First-principles data

PBEsol predicts that Ca4Si2SeS7 [Pm] has a longitudinal wave velocity of the polycrystalline aggregate of 4.887 km/s, a transverse wave speed c_T in a polycrystalline solid of 2.634 km/s and a Θ_D (elastic) of 310.7 K.